Computed values

At the r²SCAN+rVV10 level, the ligand transfer F* + Hhfac → hfac* + HF, which hands hfac to a top Zr atom (originally bonded to 6 F) on β-ZrF4(-111) (1.80 nm² cell) shows an interatomic O-Zr distance in the activated complex (bond made by the reaction) of 2.09 Å, an interatomic H-F distance in the activated complex (bond made by the reaction) of 0.99 Å, a H-O separation at the saddle point (bond broken in the reaction) of 1.43 Å, a F-Zr separation at the saddle point (bond broken in the reaction) of 2.27 Å and a lower bound on the barrier's imaginary frequency along the reaction coordinate at the transition state of 83 cm-1.